Computed values

Q: What does DFT (r2SCAN) give for fluorite-type strontium chloride (Fm-3m)?
A: The ρ is 3.08 g/cm3, the energy relative to the most stable decomposition products is -270 meV atom⁻¹ and the cohesive energy of the solid is 4.32 eV atom⁻¹.
Experiment gives SrCl2 (Fm-3m) a density of 3.052 g/cm³ (fluorite, 300 K, X-ray) and a cohesive energy of 295.2 kcal/mol.